crystal & space group & method & density of states within about 0.2 eV of the Fermi level [states/eV per atom] \\
\hline
AlIr$_{2}$Ti & Fm$\bar{3}$m & r²SCAN+SOC & 1.051 \\